Calculated properties

* Sn3Cu2 [R-3c, rhombohedral], (0001) face, film thickness 7.9 Å: HSE06 (remark: doubtful: it includes the strain energy of another functional's geometry) surface formation energy 0.86 J/m²
* B4PAsSb2 [R3m, rhombohedral], (11-20) face, film thickness 7.0 Å: r2SCAN surface formation energy 1.22 J/m²
* Ag4Zn5 [I4/mmm], (100) surface, 4.1 Å film: PBEsol surface formation energy 1.17 J/m²
* InAuLu [P-62m, hexagonal], (10-10) face, film thickness 13.3 Å: PET-OMat-S (machine-learned potential) surface formation energy 1.11 J/m²
* TiHf2NbC4 [R3m], (11-20) surface, 4.8 Å film: HSE06 (remark: doubtful: it includes the strain energy of another functional's geometry) surface formation energy 3.91 J/m²
* HgGeSe [P3m1, trigonal], (11-20) face, film thickness 5.9 Å: PBEsol surface formation energy 0.25 J/m²
* TaYGe [P4/nmm, tetragonal], (100) face, film thickness 6.0 Å: HSE06 (remark: doubtful: it includes the strain energy of another functional's geometry) surface formation energy 1.99 J/m²
* GaZr2Y [Cmcm, orthorhombic], (110) face, film thickness 12.5 Å: LDA (remark: doubtful: it includes the strain energy of another functional's geometry) surface formation energy 1.70 J/m²
* AgZr2Sc2 [I4/mmm, tetragonal], (110) face, film thickness 9.0 Å: r²SCAN+D3(BJ) surface formation energy 1.60 J/m²
* ordered Cd0.25Zn0.75Se0.5Te0.5 [R3m, rhombohedral], (11-20) face, film thickness 6.3 Å: PBEsol surface formation energy 0.35 J/m²
* BaO3 [Aea2, orthorhombic], (010) face, film thickness 7.1 Å: PBEsol surface formation energy 0.37 J/m²
* TaMg2N3 [C2/m, monoclinic], (010) face, film thickness 9.2 Å: PBEsol surface formation energy 3.15 J/m²